C7H6CuN5 [P2_1]; r2SCAN+rVV10; calculated bandgap: 1.95 eV
Ag-Ga compound Ag3Ga4 [C2/m]; r²SCAN; bulk resistivity times mean free path along the axis where the product is largest: 14.3 ×10⁻¹⁶ Ω m²
Rb5NaAs2 [P63/mmc]; r2SCAN+rVV10; conduction-band density-of-states effective mass: 0.15 m0; N_C (300 K): 1.4e+18 per cm³; CB1–CB2 separation: 0.76 eV; effective mass (holes): 3.8 m0; hole density-of-states effective mass: 8.3 m0; N_v at 300 K: 5.9e+20 per cm³
C9H11NOS [P-1]; r2SCAN+rVV10; energy separation ΔE to the next valence band: 0.11 eV